Calculated properties

Formula & System & Method & Remark & Initial-state Zn 1s binding-energy shift (relative to its element's mean in the defect-free film) [eV] & Initial-state Zn 1s binding-energy shift (relative to the same atom without the defect) [eV] \\
\hline
a-InGaZnO$_4$ & Zn atom (bonded to 4 O; 3.93 Å from the defect) at interstitial H (charge -1; as H on metal; nearest metals Zn at 1.8 Å, In at 1.8 Å, In at 2.6 Å, In at 3.2 Å and Ga at 3.3 Å) & DFT (r2SCAN) & not checked against measurements; a learned potential made the glass; usually not the lowest form at this charge; includes a lasting rearrangement of the glass; without the cell's charged background, about 0.2 eV higher per unit of positive charge; with the core hole its sign may differ & 0.18 & 0.03 \\